DFT results

Bi2O5S (space group Aem2) / PBE+D3(BJ) / unit cell dimension a: 11.26 Å / b: 16.27 Å / lattice parameter c: 5.501 Å
MoS6W2 (space group Cm) / PBE+D3(BJ) / unit cell dimension a: 16.40 Å / b: 3.156 Å / lattice parameter c: 6.289 Å / density ρ: 6.994 g cm⁻³ / average nearest-neighbor distance: 2.403 Å / β (conventional cell): 106.8 °
Ga2In2Se3Te (space group P3m1), I dopant on a Se site (site 3 of 3), on 1 of 12 sublattice sites / PBE+D3(BJ) / unit cell dimension a: 3.994 Å / lattice parameter c: 16.53 Å / mean distance between the dopant and its 3 nearest neighbours: 2.961 Å / relative change in mean atomic volume: 1.837 %
Al6As2PSb3 (space group P31m), Se dopant on a Sb site, x_Se = 5.56% / PBEsol / unit cell dimension a: 7.189 Å / lattice parameter c: 6.796 Å / mean distance between the dopant and its 4 nearest neighbours: 2.568 Å / relative change in mean atomic volume: -0.252 %
As5In7P2 (space group R3m), Ge dopant on an As site (site 2 of 5), x_Ge = 20% / r2SCAN / unit cell dimension a: 4.260 Å / lattice parameter c: 74.25 Å / mean distance between the dopant and its 4 nearest neighbours: 2.680 Å / relative change in mean atomic volume: 0.340 %
BiSb3SeTe5 (space group R3m) / r2SCAN+D3(BJ) / unit cell dimension a: 4.265 Å / lattice parameter c: 61.33 Å
wurtzite copper monoiodide (space group P6_3mc) / PBE / unit cell dimension a: 4.288 Å / lattice parameter c: 7.056 Å [measured: a = 4.31 Å (wurtzite, 298 K)]
GeSi5 (space group P-3m1), P dopant on a Ge site, on 1 of 8 sublattice sites / PBEsol / unit cell dimension a: 3.851 Å / lattice parameter c: 18.97 Å / mean distance between the dopant and its 4 nearest neighbours: 2.338 Å / relative change in mean atomic volume: -0.640 %
ordered AlAs0.5P0.5 (space group P-4m2), Ge dopant on a P site, on 1 of 8 sublattice sites / PBEsol / unit cell dimension a: 3.957 Å / lattice parameter c: 5.585 Å / mean distance between the dopant and its 4 nearest neighbours: 2.447 Å / relative change in mean atomic volume: 0.981 %
zinc aluminate spinel (space group Fd-3m), Si dopant on an Al site, x_Si = 25% / PBEsol / unit cell dimension a: 8.167 Å / mean distance between the dopant and its 6 nearest neighbours: 1.821 Å / relative change in mean atomic volume: 1.861 %
Al2As6Ga3In (space group P3m1), Cd dopant on a Ga site (site 1 of 3), on 1 of 12 sublattice sites / PBE / unit cell dimension a: 4.120 Å / lattice parameter c: 20.29 Å / mean distance between the dopant and its 4 nearest neighbours: 2.615 Å / relative change in mean atomic volume: 0.635 %
AsIn3P2 (space group Cm) / PBE / unit cell dimension a: 7.387 Å / b: 12.80 Å / lattice parameter c: 4.269 Å
Cu6Pt (space group C2/m) / PBE / unit cell dimension a: 8.633 Å / b: 2.703 Å / lattice parameter c: 7.588 Å / density ρ: 10.84 g cm⁻³ / average nearest-neighbor distance: 2.553 Å / β (conventional cell): 93.83 °
delafossite CuO2Y (space group R-3m), Mg dopant on a Cu site, on 1 of 7 sublattice sites / PBEsol / unit cell dimension a: 3.502 Å / lattice parameter c: 17.09 Å / mean distance between the dopant and its 2 nearest neighbours: 1.921 Å / relative change in mean atomic volume: 0.486 %
AuCoGeSi (space group Pmn2_1) / PBEsol / unit cell dimension a: 3.570 Å / b: 5.483 Å / lattice parameter c: 5.980 Å / density ρ: 10.12 g cm⁻³ / average nearest-neighbor distance: 2.372 Å / shortest interatomic distance: 2.365 Å
ordered PbSe0.5Te0.5 (space group P-1) / r2SCAN / unit cell dimension a: 4.494 Å / b: 7.765 Å / lattice parameter c: 7.795 Å
BiMnSbTe4, two-dimensional crystal / PBEsol / unit cell dimension a: 4.225 Å / geometric thickness (center to center of the outermost atoms): 10.66 Å
MgS2Se2Zn3 (space group P3m1), Cd dopant on a Zn site (next to 4 Se), on 1 of 12 sublattice sites / PBEsol / unit cell dimension a: 3.946 Å / lattice parameter c: 13.04 Å / mean distance between the dopant and its 4 nearest neighbours: 2.579 Å / relative change in mean atomic volume: 1.581 %
tantalum digermanide (TaGe2) (space group P3_212) / r2SCAN / unit cell dimension a: 4.973 Å / lattice parameter c: 6.743 Å
AgAu2 (space group Immm) / PBEsol / unit cell dimension a: 2.854 Å / b: 4.097 Å / lattice parameter c: 8.643 Å
lithium aluminide (LiAl) (space group I4_1/amd), Ga dopant on a Li site, doped at 1 in 16, biaxially strained by -0.75% in the (001) plane / PBEsol / unit cell dimension a: 4.436 Å / lattice parameter c: 6.422 Å / mean distance between the dopant and its 8 nearest neighbours: 2.730 Å / relative change in mean atomic volume: 0.707 %
HgKSb (space group P-6m2) / PBE / unit cell dimension a: 4.878 Å / lattice parameter c: 5.398 Å / density ρ: 5.396 g cm⁻³ / average nearest-neighbor distance: 3.178 Å / avg. distance from Hg to its 3 NNs: 2.816 Å
CuGaS4Zn2 (space group I-42m), Al dopant on a Zn site, on 1 of 8 sublattice sites / r2SCAN / unit cell dimension a: 5.375 Å / lattice parameter c: 10.71 Å / mean distance between the dopant and its 4 nearest neighbours: 2.288 Å / relative change in mean atomic volume: 1.391 %
PtSe2Te2Ti (space group Pm), S dopant on a Se site (next to 1 Pt and 2 Ti), on 1 of 8 sublattice sites / r2SCAN+D3(BJ) / unit cell dimension a: 6.209 Å / b: 3.730 Å / lattice parameter c: 6.244 Å / mean distance between the dopant and its 3 nearest neighbours: 2.424 Å / relative change in mean atomic volume: -0.749 %
ordered W0.25Mo0.75N (space group P-6m2) / PBEsol / unit cell dimension a: 2.835 Å / lattice parameter c: 11.35 Å
ordered Si0.5Ge0.5 (space group P-6m2) / PBE / unit cell dimension a: 3.949 Å / lattice parameter c: 13.03 Å
2H-carborundum / r2SCAN / unit cell dimension a: 3.074 Å / lattice parameter c: 5.047 Å [measured: a = 3.081, c = 5.039 Å (α, wurtzite)]
scandium orthoaluminate (ScAlO3) (space group R3c), Pb dopant on an Al site, x_Pb = 12.5% / r2SCAN / unit cell dimension a: 5.149 Å / lattice parameter c: 13.56 Å / mean distance between the dopant and its 6 nearest neighbours: 2.267 Å / relative change in mean atomic volume: 6.374 %
MoB-type tungsten monoboride, Ta dopant on a W site, x_Ta = 25% / LDA / unit cell dimension a: 3.113 Å / lattice parameter c: 16.95 Å / mean distance between the dopant and its 7 nearest neighbours: 2.358 Å / relative change in mean atomic volume: 1.821 %
hexagonal close-packed elemental rhodium / PBE / unit cell dimension a: 2.726 Å / lattice parameter c: 4.387 Å / density ρ: 12.11 g cm⁻³ / average nearest-neighbor distance: 2.700 Å / shortest interatomic distance: 2.700 Å [measured: Rh (Fm-3m): density 12500 kg/m³ (293 K)]
CuPt-ordered GaP0.5As0.5 / PBEsol / unit cell dimension a: 3.922 Å / lattice parameter c: 19.22 Å / density ρ: 4.773 g cm⁻³ / average nearest-neighbor distance: 2.379 Å / shortest interatomic distance: 2.354 Å
GaP, (110) film, about 8 Å thick / PBEsol / unit cell dimension a: 3.845 Å / b: 5.437 Å / average nearest-neighbor distance: 2.330 Å / geometric thickness (center to center of the outermost atoms): 6.210 Å